Computed values

Task: estimate the GGA-PBEsol result for InBiP₂ (space group R3m, no. 160).
Answer: theoretical density 7.213 g/cm^3, mean NN distance 2.762 Å, a-axis length 3.859 Å, cell parameter along the c axis 20.66 Å and average distance from P to its 6 nearest neighbors 2.818 Å

Task: estimate the r²SCAN result for Ga₂In₂AsPSb₂ (space group P2, no. 3) (2/2 SL).
Answer: theoretical density 5.342 g/cm^3, mean NN distance 2.550 Å, a-axis length 6.098 Å, cell parameter along the b axis 6.064 Å, cell parameter along the c axis 12.08 Å and conventional unit cell angle β 90.00 °

Task: estimate the r²SCAN result for FeZr₃Hf₃Se₂ (space group P31m, no. 157) (2/2 SL).
Answer: theoretical density 9.941 g/cm^3, mean NN distance 2.711 Å, a-axis length 7.518 Å, cell parameter along the c axis 6.981 Å, average distance from Hf to its 2 nearest neighbors 2.712 Å and average distance from Zr to its 2 nearest neighbors 2.684 Å

Q: What does GGA-PBEsol give for Cu₂EuBaSe₂F₂ (space group P4mm, no. 99) (1/1 SL)?
A: The theoretical density is 6.967 g/cm^3, the mean NN distance is 2.495 Å, the a-axis length is 4.064 Å, the cell parameter along the c axis is 8.837 Å, the average distance from Eu to its 4 nearest neighbors is 2.468 Å and the average distance from Ba to its 4 nearest neighbors is 2.605 Å.

Task: estimate the HSE06 result for AuCsSeS (space group P2/m, no. 10) (4/4 SL).
Answer: theoretical density 5.761 g/cm^3, mean NN distance 2.726 Å, a-axis length 8.317 Å, cell parameter along the b axis 3.663 Å, cell parameter along the c axis 16.69 Å and conventional unit cell angle β 90.00 °

Task: estimate the HSE06 result for B₄SbAsP₂ (space group Pm, no. 6) (1/1 SL).
Answer: theoretical density 4.651 g/cm^3, mean NN distance 2.003 Å, a-axis length 5.548 Å, cell parameter along the b axis 3.340 Å, cell parameter along the c axis 5.817 Å and conventional unit cell angle β 90.02 °

Task: estimate the r²SCAN result for Ti2GaC (space group R3m).
Answer: theoretical density 5.402 g/cm^3, mean NN distance 2.284 Å, a-axis length 3.059 Å, cell parameter along the c axis 20.20 Å and average distance from Ti to its 3 nearest neighbors 2.105 Å

Q: What does r²SCAN give for YNiPtB2C (space group Cmmm) (2 + 2 superlattice)?
A: The theoretical density is 8.815 g/cm^3, the mean NN distance is 1.888 Å, the a-axis length is 5.207 Å, the cell parameter along the b axis is 10.62 Å, the cell parameter along the c axis is 10.25 Å and the average distance from Pt to its 4 nearest neighbors is 2.227 Å.

Q: What does r²SCAN give for CrMn (space group P4/nmm, no. 129) (2/2 SL)?
A: The theoretical density is 8.145 g/cm^3, the mean NN distance is 2.352 Å, the a-axis length is 2.787 Å, the cell parameter along the c axis is 5.613 Å, the average distance from Cr to its 8 nearest neighbors is 2.411 Å and the average distance from Mn to its 8 nearest neighbors is 2.432 Å.

Q: What does r²SCAN give for GaAlMg₂Y₂La₂ (space group P4mm, no. 99) (1/1 SL)?
A: The theoretical density is 4.578 g/cm^3, the mean NN distance is 3.194 Å, the a-axis length is 5.314 Å, the cell parameter along the c axis is 7.718 Å, the average distance from Al to its 13 nearest neighbors is 3.400 Å and the average distance from Ga to its 13 nearest neighbors is 3.400 Å.

Q: What does r2SCAN+D3(BJ) give for VHfW₂S₈ (space group Pma2, no. 28) (2/2 SL)?
A: The theoretical density is 6.275 g/cm^3, the mean NN distance is 2.404 Å, the a-axis length is 3.245 Å, the cell parameter along the b axis is 24.56 Å, the cell parameter along the c axis is 5.668 Å and the average distance from V to its 6 nearest neighbors is 2.376 Å.

Q: What does r²SCAN give for Y6AsPTe4 (space group P21/m) (2 + 2 superlattice)?
A: The theoretical density is 5.800 g/cm^3, the mean NN distance is 2.940 Å, the a-axis length is 10.67 Å, the cell parameter along the b axis is 4.218 Å, the cell parameter along the c axis is 14.63 Å and the conventional unit cell angle β is 90.03 °.

Q: What does GGA-PBEsol give for PdRuGd (space group Imma, no. 74)?
A: The theoretical density is 11.35 g/cm^3, the mean NN distance is 2.737 Å, the a-axis length is 5.047 Å, the cell parameter along the b axis is 5.351 Å, the cell parameter along the c axis is 7.902 Å and the average distance from Gd to its 16 nearest neighbors is 3.161 Å.

Q: What does r²SCAN give for SnAgPd₂ (space group Fm3̄m, no. 225)?
A: The theoretical density is 10.88 g/cm^3, the mean NN distance is 2.793 Å, the a-axis length is 6.450 Å and the average distance from Ag to its 8 nearest neighbors is 2.793 Å.

Task: estimate the HSE06+D3 result for AgPO₂ (space group Pm, no. 6).
Answer: theoretical density 4.532 g/cm^3, mean NN distance 1.701 Å, a-axis length 4.941 Å, cell parameter along the b axis 2.725 Å, cell parameter along the c axis 5.140 Å and conventional unit cell angle β 115.3 °

Task: estimate the r²SCAN result for AuCuSc₄Hf₂ (space group Pmmm, no. 47) (2/2 SL).
Answer: theoretical density 7.974 g/cm^3, mean NN distance 2.945 Å, a-axis length 3.211 Å, cell parameter along the b axis 8.123 Å, cell parameter along the c axis 12.73 Å and average distance from Cu to its 12 nearest neighbors 2.964 Å

Task: estimate the GGA-PBEsol result for Zn₃NiGdCe (space group Pmm2, no. 25) (1/1 SL).
Answer: theoretical density 8.150 g/cm^3, mean NN distance 2.630 Å, a-axis length 3.372 Å, cell parameter along the b axis 4.451 Å, cell parameter along the c axis 7.496 Å and average distance from Gd to its 14 nearest neighbors 3.090 Å

Task: estimate the r²SCAN result for CuNiO2 (space group Pmmm) (1 + 1 superlattice).
Answer: theoretical density 6.255 g/cm^3, mean NN distance 1.877 Å, a-axis length 2.750 Å, cell parameter along the b axis 2.956 Å, cell parameter along the c axis 5.037 Å and average distance from Cu to its 4 nearest neighbors 1.954 Å

Task: estimate the HSE06 result for HgCdPb₂S₃Se (space group R3m, no. 160) (1/1 SL).
Answer: theoretical density 7.778 g/cm^3, mean NN distance 2.828 Å, a-axis length 4.096 Å, cell parameter along the c axis 39.78 Å, average distance from Cd to its 6 nearest neighbors 2.812 Å and average distance from Hg to its 6 nearest neighbors 2.797 Å

Task: estimate the r²SCAN result for Ga₂AuCuTa₈ (space group P422, no. 89) (1/1 SL).
Answer: theoretical density 15.08 g/cm^3, mean NN distance 2.613 Å, a-axis length 6.320 Å, cell parameter along the c axis 5.093 Å, average distance from Cu to its 10 nearest neighbors 2.626 Å and average distance from Au to its 10 nearest neighbors 2.727 Å

Q: What does r²SCAN give for ordered Ta₀.₅Nb₀.₅N (space group Pbcm, no. 57) (2/2 SL)?
A: The theoretical density is 11.79 g/cm^3, the mean NN distance is 2.196 Å, the a-axis length is 5.923 Å, the cell parameter along the b axis is 5.124 Å, the cell parameter along the c axis is 5.605 Å and the average distance from Nb to its 6 nearest neighbors is 2.222 Å.

Q: What does GGA-PBEsol give for GaCdNiCo₂CuFe₂ (space group Pmm2, no. 25) (1/1 SL)?
A: The theoretical density is 9.162 g/cm^3, the mean NN distance is 2.482 Å, the a-axis length is 3.796 Å, the cell parameter along the b axis is 3.799 Å, the cell parameter along the c axis is 6.712 Å and the average distance from Ga to its 12 nearest neighbors is 2.538 Å.

Q: What does GGA-PBEsol give for C15 V₂Zr?
A: The theoretical density is 6.717 g/cm^3, the mean NN distance is 2.713 Å, the a-axis length is 7.255 Å and the average distance from Zr to its 16 nearest neighbors is 3.041 Å.
In experiments on it, the density is 6.4 g/cm³ and a = 7.44 Å (C15, X-ray diffraction).

Q: What does r2SCAN+D3(BJ) give for Po₃AsP (space group P2/c, no. 13) (2/2 SL)?
A: The theoretical density is 8.256 g/cm^3, the mean NN distance is 2.789 Å, the a-axis length is 10.16 Å, the cell parameter along the b axis is 8.205 Å, the cell parameter along the c axis is 7.074 Å and the conventional unit cell angle β is 91.52 °.

Q: What does r²SCAN give for AlNiCoSi₂ (space group P2/m, no. 10) (1/1 SL)?
A: The theoretical density is 5.442 g/cm^3, the mean NN distance is 2.269 Å, the a-axis length is 4.565 Å, the cell parameter along the b axis is 3.935 Å, the cell parameter along the c axis is 6.821 Å and the conventional unit cell angle β is 90.12 °.

Q: What does r²SCAN give for LaScZr2P4 (space group P21/m) (2 + 2 superlattice)?
A: The theoretical density is 4.919 g/cm^3, the mean NN distance is 2.650 Å, the a-axis length is 7.829 Å, the cell parameter along the b axis is 3.853 Å, the cell parameter along the c axis is 10.97 Å and the conventional unit cell angle β is 90.92 °.

Task: estimate the r²SCAN result for Mn₂NbHf (space group P4/mmm, no. 123).
Answer: theoretical density 10.66 g/cm^3, mean NN distance 2.662 Å, a-axis length 3.093 Å, cell parameter along the c axis 6.207 Å and average distance from Nb to its 8 nearest neighbors 2.641 Å

Task: estimate the r²SCAN result for AuIn2Sn2Sb (space group P2/c) (2 + 2 superlattice).
Answer: theoretical density 7.845 g/cm^3, mean NN distance 2.924 Å, a-axis length 9.661 Å, cell parameter along the b axis 9.081 Å, cell parameter along the c axis 7.868 Å and conventional unit cell angle β 105.5 °

Q: What does r²SCAN give for GaAlZnV (space group Pmm2, no. 25) (2/2 SL)?
A: The theoretical density is 6.233 g/cm^3, the mean NN distance is 2.585 Å, the a-axis length is 3.649 Å, the cell parameter along the b axis is 3.661 Å, the cell parameter along the c axis is 8.497 Å and the average distance from Ga to its 12 nearest neighbors is 2.737 Å.

Task: estimate the GGA-PBEsol result for Pt₆FeCr (space group Pmma, no. 51) (2/2 SL).
Answer: theoretical density 18.44 g/cm^3, mean NN distance 2.721 Å, a-axis length 5.456 Å, cell parameter along the b axis 3.861 Å, cell parameter along the c axis 10.93 Å and average distance from Cr to its 12 nearest neighbors 2.734 Å

Task: estimate the HSE06 result for Ga2AsP (space group Pca21) (2 + 2 superlattice).
Answer: theoretical density 4.712 g/cm^3, mean NN distance 2.388 Å, a-axis length 6.799 Å, cell parameter along the b axis 7.864 Å, cell parameter along the c axis 6.468 Å and average distance from P to its 4 nearest neighbors 2.375 Å

Q: What does GGA-PBEsol give for BiGd₄SbO₄ (space group Pmmn, no. 59) (2/2 SL)?
A: The theoretical density is 8.542 g/cm^3, the mean NN distance is 2.491 Å, the a-axis length is 3.845 Å, the cell parameter along the b axis is 13.39 Å, the cell parameter along the c axis is 7.732 Å and the average distance from Bi to its 20 nearest neighbors is 3.720 Å.